r2SCAN+rVV10 predicts that orthorhombic Rb2Tl2PdSn2Te9 [Fmmm] has a net spin moment of 0.0 Bohr magnetons per atom. HSE predicts that stannite Cu2HgSiTe4 has a net spin moment of 0.0 Bohr magnetons per atom. r2SCAN+U gives Ac2CrO6 [C2/c] a net spin moment of 0.0 Bohr magnetons per atom. r2SCAN0 predicts that monoclinic caesium aluminate (CsAlO2) [P2/m] has a net spin moment of 0.0 Bohr magnetons per atom. r2SCAN+rVV10 gives cubic ytterbium(II) telluride (YbTe) [Fm-3m] a net spin moment of 0.0 Bohr magnetons per atom. r2SCAN+rVV10 gives monoclinic Si3O6At [C2/m] a net spin moment of 0.0 Bohr magnetons per atom. r²SCAN predicts that BaTa2Si4O14 [Cmm2] has a net spin moment of 0.0 Bohr magnetons per atom. r²SCAN gives rhombohedral MnCo4 [R-3m] a net spin moment of 2.2 Bohr magnetons per atom. HSE gives orthorhombic AgTa3O8 [Ibam] a net spin moment of 0.0 Bohr magnetons per atom. r2SCAN+rVV10 gives rhombohedral K2Ge2O3 [R-3m] a net spin moment of 0.0 Bohr magnetons per atom. r2SCAN+rVV10 predicts that trigonal In2SeS2 [P-3m1] has a net spin moment of 0.0 Bohr magnetons per atom. vdW-DF3-opt2 predicts that orthorhombic Ac2OTe4 [Amm2] has a net spin moment of 0.0 Bohr magnetons per atom. r²SCAN predicts that tetragonal TaRe2B [I-4] has a net spin moment of 0.0 Bohr magnetons per atom. r²SCAN gives hexagonal BaTa4O8 [P-6m2] (remark: the magnetic order is undecided) a net spin moment of 0.0 Bohr magnetons per atom. r²SCAN gives cubic InGa3Sb4 [P-43m] a net spin moment of 0.0 Bohr magnetons per atom. r2SCAN+rVV10 gives triclinic CAsOF7 [P1] a net spin moment of 0.0 Bohr magnetons per atom. r2SCAN0 gives Rb2HfO3 [P21] a net spin moment of 0.0 Bohr magnetons per atom. r²SCAN gives monoclinic LaSmTa2O8 [C2] (remark: 4f moments left out) a net spin moment of 0.0 Bohr magnetons per atom. r2SCAN+rVV10 predicts that tetragonal CuMg2ScTe4 [I-42m] has a net spin moment of 0.0 Bohr magnetons per atom. r²SCAN predicts that U3O8 [P-62m] has a net spin moment of 0.0 Bohr magnetons per atom. HSE predicts that zincblende tin monocarbide has a net spin moment of 0.0 Bohr magnetons per atom. HSE predicts that orthorhombic Ga4SnO7 [Pmn21] has a net spin moment of 0.0 Bohr magnetons per atom. r2SCAN+rVV10 gives Zn2HfSe4 [I-4] a net spin moment of 0.0 Bohr magnetons per atom. r2SCAN+rVV10 predicts that tetragonal Sr3PdH4O [P4/mmm] has a net spin moment of 0.0 Bohr magnetons per atom.